First-principles data

Task: estimate the DD-PBE0 on HSE06 geometries result for a substitutional As impurity at the Si site complexed with a substitutional vanadium impurity at the Si site in 4H-SiC (space group P6_3mc, #186) (4H polytype, charge 0, spin 1, on the hexagonal site of Si and the quasi-cubic site of Si, about Cs symmetry, nucleus: Si with 4 C at 1.84 to 1.90 Å, 3.09 Å from the atom with the most spin, mean of 2 alike).
Answer: net spin on the atom (in its Voronoi cell) 0.010 electrons

Task: estimate the PBEsol on HSE06 geometries result for a substitutional F impurity at the O site complexed with a vacant O site in zircon (ZrSiO4) (charge -2, spin 1/2, about Cs symmetry, nucleus: Si with 4 O at 1.63 to 1.67 Å, 2.8 Å from the atom with the most spin).
Answer: net spin on the atom (in its Voronoi cell) -0.006 electrons

Task: estimate the PBEsol on HSE06 geometries result for a substitutional Os impurity at the Si site in β-Si3N4 (charge +1, spin 1/2, about Cs symmetry, nucleus: Si with 4 N at 1.73 to 1.75 Å, 3.26 Å from the atom with the most spin, mean of 2 alike).
Answer: net spin on the atom (in its Voronoi cell) 0.009 electrons

Task: estimate the DD-PBE0 on HSE06 geometries result for a substitutional Os impurity at the Zr site in monoclinic ZrO2 (space group P2_1/c, #14) (charge -3, spin 1/2, about C1 symmetry, nucleus: Zr with 7 O at 2.05 to 2.36 Å, 3.65 Å from the atom with the most spin) (remark: this charge is never the stable one).
Answer: net spin on the atom (in its Voronoi cell) 0.005 electrons

Q: What does r2SCAN on HSE06 geometries give for a substitutional Cl impurity at the O site complexed with a substitutional Ga impurity at the Al site in alpha-Al2O3 (space group R-3c, #167) (charge 0, spin 1/2, about C1 symmetry, nucleus: O with 3 Al at 1.83 to 1.93 Å and 1 Ga at 1.98 Å, 1.98 Å from the atom with the most spin) (remark: this charge is never the stable one)?
A: The net spin on the atom (in its Voronoi cell) is 0.103 electrons.

Task: estimate the DD-PBE0 on HSE06 geometries result for a substitutional Sc impurity at the Hf site complexed with H at an interstitial site in o-HfO2 (space group Pca2_1, #29) (charge -1, spin 1/2, about C1 symmetry, nucleus: Hf with 7 O at 2.03 to 2.27 Å, 4.71 Å from the atom with the most spin) (remark: this charge is never the stable one; the electron may be partly the host's own).
Answer: net spin on the atom (in its Voronoi cell) 0.006 electrons

Task: estimate the r2SCAN on HSE06 geometries result for a substitutional Zr impurity at the Al site complexed with a vacant N site in Al1 N1 (charge -1, spin 1/2, about Cs symmetry, nucleus: Al with 4 N at 1.87 to 1.90 Å, 5.3 Å from the atom with the most spin, mean of 2 alike).
Answer: net spin on the atom (in its Voronoi cell) 0.011 electrons

Q: What does DD-PBE0 on HSE06 geometries give for a substitutional F impurity at the O site complexed with a substitutional Zn impurity at the Sn site in rutile SnO2 (charge 0, spin 1/2, about Cs symmetry, nucleus: Sn with 6 O at 2.03 to 2.09 Å, 4.8 Å from the atom with the most spin, mean of 2 alike)?
A: The net spin on the atom (in its Voronoi cell) is 0.000 electrons.

Q: What does hybrid DFT (HSE06) give for a substitutional Y impurity at the Hf site in ordered Hf0.5Zr0.5O2 (space group Pc, #7) (polar orthorhombic phase, Hf and Zr in alternate (001) planes, charge 0, spin 1/2, about C1 symmetry, nucleus: Hf with 7 O at 2.09 to 2.21 Å, 2.13 Å from the atom with the most spin) (remark: a lower, rearranged state exists; the defect's images may have set the spin's place)?
A: The net spin on the atom (in its Voronoi cell) is -0.009 electrons, the net p spin on the atom (in its PAW sphere) is -0.001 electrons and the net d spin on the atom (in its PAW sphere) is -0.009 electrons.

Q: What does r2SCAN on HSE06 geometries give for a substitutional Cu impurity at the Hf site in Hf1 O4 Si1 (space group I4_1/amd, #141) (charge -1, spin 1, about C2v symmetry, nucleus: Hf with 8 O at 2.12 to 2.29 Å, 3.45 Å from the atom with the most spin, mean of 2 alike)?
A: The net spin on the atom (in its Voronoi cell) is 0.000 electrons.

Q: What does r2SCAN on HSE06 geometries give for Bi on Si's site next to interstitial N in diamond cubic Si (space group Fd-3m) (charge +1, spin 1/2, about Cs symmetry, nucleus: Si with 1 N at 1.73 Å and 3 Si at 2.30 to 2.56 Å, with the most spin) (remark: sensitive to the k-mesh)?
A: The net spin on the atom (in its Voronoi cell) is 0.325 electrons.

Q: What does hybrid DFT (HSE06) give for a W substitutional in Ge (at the measured lattice, charge -1, spin 1/2, about D2d symmetry, nucleus: Ge with 4 Ge at 2.44 to 2.46 Å, 4.01 Å from the atom with the most spin, mean of 8 alike)?
A: The net spin on the atom (in its Voronoi cell) is 0.002 electrons and the net p spin on the atom (in its PAW sphere) is 0.001 electrons.

Task: estimate the hybrid DFT (HSE06) result for a substitutional N impurity at the O site complexed with a substitutional Sn impurity at the In site in bixbyite In2O3 (space group Ia-3, #206) (charge +1, spin 1/2, on the In site with 6 O at a mean 2.18 Å, about C1 symmetry, nucleus: Sn with 5 O at 2.07 to 2.11 Å and 1 N at 2.12 Å, part of the defect, 2.12 Å from the atom with the most spin).
Answer: net spin on the atom (in its Voronoi cell) -0.006 electrons, net s spin on the atom (in its PAW sphere) -0.007 electrons, net p spin on the atom (in its PAW sphere) -0.008 electrons, net d spin on the atom (in its PAW sphere) 0.001 electrons and net f spin on the atom (in its PAW sphere) 0.003 electrons

Task: estimate the r2SCAN on HSE06 geometries result for a substitutional B impurity at the Si site complexed with a substitutional P impurity at the Si site in N2 O1 Si2 (space group Cmc2_1, #36) (charge +1, spin 1/2, about C1 symmetry, nucleus: P with 1 O at 1.56 Å and 3 N at 1.63 to 1.66 Å, part of the defect, 4.17 Å from the atom with the most spin) (remark: not fully relaxed).
Answer: net spin on the atom (in its Voronoi cell) 0.001 electrons

Task: estimate the r2SCAN on HSE06 geometries result for a substitutional Hf impurity at the Ge site complexed with a substitutional N impurity at the O site in α-quartz GeO2 (charge +1, spin 1, about C1 symmetry, nucleus: Hf with 4 O at 1.90 to 2.27 Å and 1 N at 2.35 Å, part of the defect, 2.35 Å from the atom with the most spin).
Answer: net spin on the atom (in its Voronoi cell) -0.021 electrons

Q: What does r2SCAN on HSE06 geometries give for a substitutional As impurity at the N site complexed with a substitutional Mn impurity at the Ga site in Ga1 N1 (charge +1, spin 3/2, about Cs symmetry, nucleus: Mn with 3 N at 1.89 to 1.90 Å and 1 As at 2.28 Å, part of the defect and with the most spin)?
A: The net spin on the atom (in its Voronoi cell) is 2.971 electrons.

Q: What does PBEsol on HSE06 geometries give for a substitutional Mo impurity at the Ti site in tetragonal SrTiO3 (charge 0, spin 1, about C4h symmetry, nucleus: Ti with 6 O at 1.88 to 1.99 Å, 3.9 Å from the atom with the most spin, mean of 2 alike) (remark: some of the distortion may be the host's own)?
A: The net spin on the atom (in its Voronoi cell) is 0.101 electrons.

Task: estimate the hybrid DFT (HSE06) result for a substitutional Sb impurity at the Ga site in Ga1 P1 (charge -1, spin 1/2, about C3v symmetry, nucleus: P with 4 Ga at 2.34 to 2.36 Å, 5.51 Å from the atom with the most spin, mean of 3 alike).
Answer: net spin on the atom (in its Voronoi cell) 0.010 electrons, net s spin on the atom (in its PAW sphere) 0.002 electrons and net p spin on the atom (in its PAW sphere) 0.004 electrons

Task: estimate the r2SCAN on HSE06 geometries result for Fe on La's site in hexagonal La2O3 (space group P-3m1) (charge +2, spin 7/2, about Cs symmetry, nucleus: Fe with 4 O at 1.91 Å, part of the defect and with the most spin).
Answer: net spin on the atom (in its Voronoi cell) 4.073 electrons

Task: estimate the PBEsol on HSE06 geometries result for a substitutional B impurity at the Ge site complexed with F at an interstitial site in zinc blende Si0.5Ge0.5 (an ordered alloy, charge -1, spin 1/2, about Cs symmetry, nucleus: F with 1 Si at 1.65 Å, part of the defect, 2.24 Å from the atom with the most spin) (remark: this charge is never the stable one; probably depends on the cell's size).
Answer: net spin on the atom (in its Voronoi cell) 0.028 electrons